DFT results

When Ba2CaCuGa2F14 in C2/c is calculated with r2SCAN, the bulk over shear modulus is 2.01, the longitudinal sound speed is 4.62 km/s, the transverse sound speed is 2.53 km/s, the mean sound speed is 2.82 km/s, the Debye temperature is 353 K and the minimum lattice thermal conductivity is 0.95 W/(m K).